Task: estimate the LAK on r²SCAN geometries result for an In atom (bonded to 5 O; to 6 O without the defect; 2.75 Å from the defect) at interstitial H (charge -1; as a hydroxyl; nearest metals Ga at 2.4 Å, Ga at 2.4 Å, In at 2.6 Å, In at 2.7 Å and In at 2.9 Å) in a-InGaZnO4 (cooling rate 3 K/ps) (remark: such values missed their lab check, which had only other elements; a learned potential made the glass; metals trap two of the electrons, and in HSE06 such forms are almost never as stable as charge +1).
Answer: ¹¹⁵In NMR quadrupolar coupling parameter C_Q 380 MHz